First-principles data

Ga4P2AsSb in Cm was studied in LDA, where its calculated band gap equals 0.26 eV. MgCdZn₂O₄ in P3m1 (P3m1 ordering, 10% unlike pairs) was studied in MACE-MPA-0 (machine-learned potential), where its energy relative to the P3m1 order with 20% unlike pairs equals -0.070 meV/atom.